At the r²SCAN+U+rVV10 level, Cr₃O₈ (C2/m) shows a Bader partial charge averaged over Cr sites of 2.20 e and a Bader partial charge averaged over O sites of -0.83 e. At the r2SCAN level, Na5PbO4 (Pmmn) shows a calculated minimum vertical gap between the valence and conduction bands of 0.52 eV and a calculated energy gap including spin-orbit interaction of 0.37 eV.